DFT results

[DFT-r2SCAN] rhombohedral Zr3Ge3N8 [R3], (0001) in-plane biaxial strain of -1% (remark: doubtful): directionally averaged hole effective mass (harmonic mean) = 2.285 m_e
[PW91] monoclinic ordered Ta0.5Nb0.5VO5 [Pm], applied [010]–[100] shear of +1.12%: directionally averaged hole effective mass (harmonic mean) = 2.488 m_e, E_strain = 0.214 meV atom⁻¹, stress in shear = 0.462 GPa
[DFT-PBEsol] rhombohedral Ga4Al3As7 [R3m]: directionally averaged hole effective mass (harmonic mean) = 0.141 m_e
[DFT-r2SCAN] AlN [P-6m2] (remark: doubtful): directionally averaged hole effective mass (harmonic mean) = 0.389 m_e
[PW91] tetragonal Cs2LiInCl4 [P4mm], same cell size and shape as Cs2LiAgCl4: directionally averaged hole effective mass (harmonic mean) = 1.229 m_e
[DFT (LDA)] monoclinic ordered Sn0.25Ge0.25Si0.5O2 [P2/m], (001) in-plane biaxial strain of -0.75%: directionally averaged hole effective mass (harmonic mean) = 1.360 m_e
[GLLB-SC] SnO, two-dimensional (2D) nanosheet (remark: doubtful): directionally averaged hole effective mass (harmonic mean) = 1.309 m_e
[PBE+D3(BJ)] tetragonal ordered Mg0.5Zn0.5SnO2 [P4/nmm]: directionally averaged hole effective mass (harmonic mean) = 0.738 m_e
[DFT-PBEsol] rhombohedral Ba2SrSeO6 [R-3], same cell size and shape as Ba2SrTeO6 (remark: doubtful): directionally averaged hole effective mass (harmonic mean) = 3.292 m_e
[DFT-r2SCAN] PtTe2, sheet, +1.5% uniaxial strain along a shortest lattice vector: directionally averaged hole effective mass (harmonic mean) = 0.463 m_e, E_strain = 1.900 meV atom⁻¹, 2D uniaxial stress σ (positive in tension) = 1.026 N/m
[RPBE] cubic ordered Cs0.5Rb0.5CdF3 [Fm-3m], +2% axial strain along [111] at fixed cross-section (remark: doubtful): directionally averaged hole effective mass (harmonic mean) = 1.034 m_e
[DFT-PBE] monoclinic GaAl5P5Sb [Cm] (remark: doubtful): directionally averaged hole effective mass (harmonic mean) = 0.311 m_e